tetragonal SrLa₃Ge₈ (P4̄m2, No. 115) by DFT-r2SCAN => N(EF) 0.45 per eV per atom